* Si(001)-(2×1) with SB steps lacking rebonded edge atoms and H passivation away from the reaction site, reaction AsH2C(CH3)3(g) → AsHC(CH3)3* + H* (dissociative adsorption) at two neighbouring atoms of a step's edge (bare Si and bare Si), 4.73 nm² cell: RPBE//r2SCAN+rVV10 (remark: r2SCAN+rVV10 missed its lab check on barriers; a spin crossing wasn't calculated) energy barrier measured from the adsorbed state 0.07 eV, E_TS relative to separated reactants -0.05 eV, reverse barrier height with respect to an intermediate 1.49 eV
* TiN(111) surface with a full O monolayer at bulk-continuation N sites, one in three O present as O-H, reaction O-H* + MoOCl4 → O-MoCl4(OH)*, 0.93 nm² cell: RPBE//r2SCAN+rVV10 (remark: r2SCAN+rVV10 missed its lab check on barriers; includes a rearrangement of the surface) reaction barrier from the adsorbed state 0.48 eV
* SiOCH, modeled as methylated amorphous SiO₂ with 2.8 Si-CH₃ and 1.4 OH per nm², reaction MoOF4 → MoOF3* + F* (opening one of the surface's Si-O bonds), 1.45 nm² cell: HSE06-D3(BJ)//r2SCAN+rVV10 (remark: r2SCAN+rVV10 missed its lab check on barriers; a higher saddle may lie on the way; one patch of a glass that a learned potential made; the slab may have a lower form) reaction barrier from the adsorbed state 1.09 eV, E_TS relative to the separated reactants 0.22 eV
* fluorinated m-HfO₂(1̄11), F areal density 18.3 × 10¹⁴ cm⁻², ligand transfer F* + Ga(CH3)3 → CH3* + GaF(CH3)2, which hands CH3 to a top Hf atom (originally bonded to 5 F and 3 O), 1.31 nm² cell: r2SCAN+rVV10 (remark: this method missed its lab check on barriers; a lower path may exist; the starting site has a lower form; the surface is metastable, as it has a lower form) energy barrier from the adsorbed state 0.65 eV, transition state energy with respect to the separated reactants 0.06 eV, reverse barrier height referenced to the adsorbed products 0.06 eV, overall activation energy with desorption included, taken as the largest climb from any state to a later one 1.58 eV
* (100) surface of Si₀.₅Ge₀.₅ in the 2×1 reconstruction with one H at each end of every dimer, etch step (*Si)2SiF2 + HF(g) + H2O(g) → (*Si)SiF3 + *SiH + H2O(g) (HF breaking the Si-Si back bond, with H2O as the proton's relay; once the site has reacted with 1 HF), at the Si that starts bonded to F at 1.60, F at 1.61, Si at 2.34 and Si at 2.35 Å, whose 2.35 Å bond breaks, 1.22 nm² cell: rev-vdW-DF2//r2SCAN+rVV10 (remark: r2SCAN+rVV10 missed its lab check on barriers; one random arrangement of the alloy) activation energy E_a with respect to the adsorbed reactant state 1.23 eV, TS energy relative to isolated reactants 0.42 eV, reverse activation barrier with respect to the adsorbed final state 1.65 eV
* β-Si₃N₄(0001), surface coverage 6.0 NH₂ nm⁻² and 6.0 NH nm⁻², reaction N-H* + SiH4 → N-SiH3* + H2 (first ligand exchange), 1.50 nm² cell: ωB97M-V//r2SCAN+rVV10 (remark: r2SCAN+rVV10 missed its lab check on barriers) energy barrier measured from the adsorbed state 1.63 eV, E_TS relative to separated reactants 1.36 eV, E_b,rev referenced to the adsorbed products 2.00 eV, overall reaction barrier, maximum energy rise from any state to a subsequent state, including product desorption 1.63 eV
* bare (111) face of platinum, reaction Mo(NtBu)2(NMe2)2 → Mo(NtBu)2(NMe2)* + NMe2* (Mo(NtBu)2(NMe2)2 = bis(tert-butylimido)bis(dimethylamido)molybdenum), 1.07 nm² cell: optB88-vdW//r2SCAN+rVV10 (remark: r2SCAN+rVV10 missed its lab check on barriers; its electronic state is in doubt; the saddle may be that of another motion) reaction barrier from the adsorbed state 0.36 eV, E_TS relative to the separated reactants -2.76 eV
* amorphous-phase LaAlO₃, reaction La-O + H2O → La-OH + H-O of one molecule with one La-O bond, at the bond with the lowest transition state found: rev-vdW-DF2 on r2SCAN+rVV10 geometries (remark: barely checked against measurements; a learned potential made the glass; probably about 0.2 eV too low, to judge by coupled cluster on molecules; the search is unsure in glasses with a metal; the molecule may have easier ways to react; the attacked bond doesn't fully break) activation energy relative to the molecule's lowest-energy state next to the bond 0.03 eV
* bare (111) face of copper, reaction CF3C2H4SH → C3H4F3S* + H* (by C-H scission), 0.88 nm² cell: r2SCAN+rVV10 (remark: this method missed its lab check on barriers) reaction barrier from the adsorbed state 1.37 eV, E_TS relative to the separated reactants 0.40 eV
* H-covered GaN(000-1), reaction H* + H* → H2(g) (recombinative desorption) at two neighbouring top atoms (N-H and N-H), H on three top atoms in four, 1.05 nm² cell: HSE06-D3(BJ)//r2SCAN+rVV10 (remark: r2SCAN+rVV10 missed its lab check on barriers; a lower path may exist; a spin crossing wasn't calculated; an unconfirmed saddle) activation barrier 5.81 eV
* bare (0001) face of cobalt, reaction MoCl5 → MoCl5* (between the inhibitors) at a full inhibitor layer of acetylacetone (enol) (bound by Hacac → C5H7O2* + ½ H2; 2.7 per nm²), 1.47 nm² cell: rev-vdW-DF2//r2SCAN+rVV10 (remark: not checked against measurements; the adsorbed precursor is ionized, so this holds only at about one per cell; the inhibitors move aside, over an unknown barrier; the top may be a constrained point on the way into the layer) reaction barrier from the adsorbed state 1.55 eV
* amorphous TiO2 with 4.1 OH per nm², reaction O-H* + SiMe3(NMe2) → O-SiMe3* + HNMe2 (SiMe3(NMe2) = (dimethylamino)trimethylsilane), 1.46 nm² cell: HSE06-D3(BJ)//r2SCAN+rVV10 (remark: r2SCAN+rVV10 missed its lab check on barriers; one patch of a glass that a learned potential made) reaction barrier from the adsorbed state 0.36 eV, E_TS relative to the separated reactants -0.92 eV